Simulation summary

| Compound | Space group | Method | Remark | Result |
|---|---|---|---|---|
| GaISe | C2/m | rVV10 | - | hole effective mass (harmonic mean over directions) 0.429 mₑ; Voigt–Reuss–Hill shear modulus 8.94 GPa; Young's modulus (Voigt–Reuss–Hill average) 23.11 GPa; Poisson's ratio from the Hill-averaged bulk and shear moduli 0.293 |
| IrPTi | F-43m | WC | - | hole effective mass (harmonic mean over directions) 0.494 mₑ; Voigt–Reuss–Hill shear modulus 68.62 GPa; Young's modulus (Voigt–Reuss–Hill average) 184.7 GPa; elastic modulus C11 261.0 GPa; elastic modulus C12 168.6 GPa |
| sodium metaborate | Cc | DFT (PBEsol) | doubtful | hole effective mass (harmonic mean over directions) 2.651 mₑ |
| AlPS2Se2 | C2 | r2SCAN+D3(BJ) | doubtful | hole effective mass (harmonic mean over directions) 0.821 mₑ |
| Bi4S3Te3 | Pmn21 | DFT-LDA | - | hole effective mass (harmonic mean over directions) 0.407 mₑ; excess enthalpy over a mechanical mixture of Pnma Bi2S3 and Pnma Bi2Te3 52.23 meV atom⁻¹ |
| Ga2N3Sc | Imm2 | AM05 | doubtful | hole effective mass (harmonic mean over directions) 1.942 mₑ |
| Ca2S3Sr | P-3m1 | DFT (r2SCAN) | - | hole effective mass (harmonic mean over directions) 0.537 mₑ; Voigt–Reuss–Hill shear modulus 39.82 GPa; Young's modulus (Voigt–Reuss–Hill average) 97.23 GPa; elastic modulus C11 107.8 GPa; elastic modulus C12 29.64 GPa |
| BiIO2Sn | I4mm | TM | doubtful | hole effective mass (harmonic mean over directions) 1.248 mₑ |
| Cd7S6Se | R3m | PBEsol+D3(BJ) | - | hole effective mass (harmonic mean over directions) 0.362 mₑ |
| ORb6Te2 | P-3m1 | hybrid DFT (HSE06) | doubtful | hole effective mass (harmonic mean over directions) 1.044 mₑ |
| Cs2F4OSTe | Cm | DFT (PBEsol) | doubtful | hole effective mass (harmonic mean over directions) 3.281 mₑ |
| AgLuOS | Cmme | WC | - | hole effective mass (harmonic mean over directions) 0.452 mₑ |